compound	functional	result
Ti(cyclo[CCHCHCHCH]) adsorbed on Al-terminated γ-TiAl(110)	rev-vdW-DF2	d_min(Ti_ads-Ti_surf) 2.62 Å; nearest-neighbour Ti_ads–Al_surf distance 2.75 Å; nearest-neighbour C_ads–Al_surf distance 1.99 Å; max. Ti-C bond length (adsorbate) 2.40 Å; d_max(C-C) within the adsorbate 1.45 Å
surface-bound TiF₄ on aluminum-terminated Al₃Ti(110)	rev-vdW-DF2	d_min(Ti_ads-Ti_surf) 2.65 Å; nearest-neighbour Ti_ads–Al_surf distance 2.87 Å; nearest-neighbour F_ads–Al_surf distance 1.87 Å; internal Ti-F bond length of the adsorbate 2.00 Å